Computed values

[DFT (PBEsol)] Cr3Si-type triniobium aluminide, Fe dopant on an Al site (Fe_Al), 1 out of 8: substitution energy = 0.39 eV
[PET-OMAD-S (machine-learned potential)] cubic barium zirconium oxide (Pm-3m, #221), Sn dopant on a Zr site (Sn_Zr), 1 out of 8: substitution energy = 5.16 eV
[DFT (PBEsol)] tetragonal Co2NiAl (I4/mmm, #139), Pd dopant on a Ni site (Pd_Ni), 1 out of 8: substitution energy = 0.14 eV
[DFT (PBE)] orthorhombic zirconium disilicide (ZrSi2) (Fddd, #70), Ni dopant on a Si site (Ni_Si), 1 out of 24: substitution energy = 1.35 eV
[DFT-LDA] TiMoSe4 (P-6m2), In substituting for Mo, 1 in 4 (remark: doubtful: it includes the strain energy of another functional's geometry): substitution energy = 3.93 eV
[DFT (PBEsol)] tetragonal Ti2Nb2CN3 (I4/mmm, #139), Ta dopant on a Nb site (Ta_Nb), 1 out of 8: substitution energy = -0.03 eV
[DFT (PBEsol)] monoclinic ordered PtNiGe0.75Si1.25 (Pm, #6), Cu dopant on a Ni site (Cu_Ni) (next to 4 Pt and 6 Si), 1 out of 8: substitution energy = 1.20 eV
[SevenNet-0 (machine-learned potential)] orthorhombic ordered Sc0.5In0.5N (Pmn2_1, #31), C dopant on a N site (C_N) (next to 1 In and 3 Sc), 1 out of 16: substitution energy = 3.39 eV
[PET-MAD-S 1.6 (machine-learned potential)] cubic TiTaMo2 (Fm-3m, #225), Mg dopant on a Ti site (Mg_Ti), 1 out of 8: substitution energy = 2.06 eV
[PET-MAD-S 1.6 (machine-learned potential)] Mg2SnPCl3 (P4/mmm), Al substituting for Sn, 1 in 4: substitution energy = -1.22 eV
[BLYP] tetragonal BaTi2As2O (P4/mmm, #123), P dopant on an O site (P_O), 1 out of 4 (remark: doubtful: it includes the strain energy of another functional's geometry): substitution energy = 5.25 eV
[rVV10] trigonal ZrSnS4 (P-3m1, #164), Ti dopant on a Zr site (Ti_Zr), 1 out of 4: substitution energy = 1.04 eV
[optB88-vdW] clausthalite (lead monoselenide), I dopant on a Se site (I_Se), 1 out of 16 (remark: doubtful): substitution energy = -0.10 eV
[PBE+D3] trigonal CuSi2P3 (P3m1, #156), As dopant on a P site (As_P) (next to 4 Si), 1 out of 12 (remark: doubtful: it includes the strain energy of another functional's geometry): substitution energy = 0.39 eV
[DFT (PBE)] HfZr2CN2 (P3m1), Pb substituting for Zr (next to 6 N), 1 in 8 (remark: doubtful: it includes the strain energy of another functional's geometry): substitution energy = 6.56 eV
[DFT (PBE)] orthorhombic TaW3Si8 (Fmmm, #69), Bi dopant on a Si site (Bi_Si) (next to 5 Si, 1 Ta and 4 W), 1 out of 16: substitution energy = 3.81 eV
[DFT (PBEsol)] monteponite (cadmium monoxide), Li dopant on a Cd site (Li_Cd), 1 out of 16: substitution energy = -0.21 eV
[PET-OMat-S (machine-learned potential)] trigonal ordered Sn0.5Ge0.5S2 (P-3m1, #164), Sb dopant on a S site (Sb_S) (next to 3 Ge), 1 out of 16 (remark: doubtful: it includes the strain energy of another functional's geometry): substitution energy = 1.35 eV
[DFT (PBE)] cubic SrTiO3 (Pm-3m), Ga substituting for Ti, 1 in 8: substitution energy = 5.69 eV
[DFT (PBEsol)] trigonal SnSi2CGe2 (P3m1, #156), P dopant on a C site (P_C), 1 out of 4 (remark: doubtful): substitution energy = -1.32 eV
[PET-MAD-S 1.6 (machine-learned potential)] famatinite-type Cu3SbSe4, Si dopant on a Sb site (Si_Sb), 1 out of 4: substitution energy = -1.11 eV
[MACE-MPA-0 (machine-learned potential)] tetragonal TiGaAl (I-4m2, #119), Ni dopant on an Al site (Ni_Al) (next to 8 Al and 4 Ti), 1 out of 8: substitution energy = -0.16 eV
[RPBE] monoclinic Pb4SnSe5 (C2/m, #12), In dopant on a Pb site (In_Pb) (site 1 of 2), 1 out of 12 (remark: doubtful: it includes the strain energy of another functional's geometry): substitution energy = 0.62 eV
[PET-OMat-S (machine-learned potential)] tetragonal plumbous oxide, Al dopant on a Pb site (Al_Pb), 1 out of 16 (remark: doubtful: it includes the strain energy of another functional's geometry): substitution energy = -2.36 eV